Computed values

We ran hybrid DFT (HSE06) on a F interstitial defect neighboring P substituting for Si in 4H-silicon carbide (4H polytype, charge +1, spin 1/2, on the quasi-cubic site of Si, about C1 symmetry, nucleus: Si with 4 C at 1.87 to 1.89 Å, 4.39 Å from the atom with the most spin) (remark: this charge is never the stable one; the isotropic part lacks core polarization) and found that its smallest-magnitude principal value of the ²⁹Si hyperfine tensor is -12.9 MHz, its intermediate-magnitude principal value of the ²⁹Si hyperfine tensor is -13.3 MHz and its largest-magnitude principal value of the ²⁹Si hyperfine tensor is -21.4 MHz.
We ran hybrid DFT (HSE06) on S substituting for O neighboring S substituting for O in α-quartz silica (charge +1, spin 1/2, about C2 symmetry, nucleus: Si with 3 O at 1.59 to 1.60 Å and 1 S at 2.13 Å, 2.13 Å from the atom with the most spin, mean of 2 alike) (remark: the isotropic part lacks core polarization) and found that its smallest-magnitude principal value of the ²⁹Si hyperfine tensor is 12.2 MHz, its intermediate-magnitude principal value of the ²⁹Si hyperfine tensor is 13.6 MHz and its largest-magnitude principal value of the ²⁹Si hyperfine tensor is 14.7 MHz.
When substitutional Se neighboring substitutional B in diamond cubic silicon (charge 0, spin 1/2, about Cs symmetry, nucleus: Si with 4 Si at 2.36 Å, 5.85 Å from the atom with the most spin, mean of 4 alike) is calculated with hybrid DFT (HSE06) (remark: probably depends on the cell's size; the isotropic part lacks core polarization), the smallest-magnitude principal value of the ²⁹Si hyperfine tensor is -14.5 MHz, the intermediate-magnitude principal value of the ²⁹Si hyperfine tensor is -14.6 MHz and the largest-magnitude principal value of the ²⁹Si hyperfine tensor is -15.7 MHz.
When Mn substituting for Si in orthorhombic disilicon dinitride oxide (space group #36) (charge -2, spin 5/2, about C1 symmetry, nucleus: Si with 1 O at 1.64 Å and 3 N at 1.64 to 1.75 Å, 3.21 Å from the atom with the most spin) is calculated with hybrid DFT (HSE06) (remark: the isotropic part lacks core polarization), the smallest-magnitude principal value of the ²⁹Si hyperfine tensor is -2.80 MHz, the intermediate-magnitude principal value of the ²⁹Si hyperfine tensor is -3.04 MHz and the largest-magnitude principal value of the ²⁹Si hyperfine tensor is -4.24 MHz.
We ran hybrid DFT (HSE06) on Ti substituting for Hf neighboring F substituting for O in tetragonal hafnium silicate (space group #141) (charge -1, spin 1, about Cs symmetry, nucleus: Si with 4 O at 1.60 to 1.63 Å, 3.51 Å from the atom with the most spin) (remark: the isotropic part lacks core polarization) and found that its smallest-magnitude principal value of the ²⁹Si hyperfine tensor is -2.65 MHz, its intermediate-magnitude principal value of the ²⁹Si hyperfine tensor is -3.38 MHz and its largest-magnitude principal value of the ²⁹Si hyperfine tensor is -4.10 MHz.